First-principles data

[r²SCAN] zirconium copper silicide ZrCuSi [P4/nmm, #129]: interband ε2 (0.5 eV) = 16, interband ε2 (0.75 eV) = 26, interband ε2 (1 eV) = 11, interband ε2 (1.25 eV) = 17, interband ε2 (1.5 eV) = 15, interband ε2 (2 eV) = 17
[r²SCAN] calcium phosphide CaP3 [C2/m, #12]: elastic constant (C44) = 33.4 GPa, elastic constant (C55) = 29.6 GPa, elastic constant (C66) = 19.6 GPa, elastic constant (C15) = 10.1 GPa, elastic constant (C25) = 10.2 GPa, elastic constant (C35) = -0.2 GPa
[r²SCAN] Y2IrGa3 intermetallic [P63/mmc, #194]: states at the Fermi level = 0.24 per eV per atom
[r²SCAN+rVV10] Cs2PaI5Br [I4mm]: nearest neighbours (Pa–Br) = 2.77 Å, nearest neighbours (Pa–I) = 3.01 Å, nearest neighbours (Cs–I) = 4.13 Å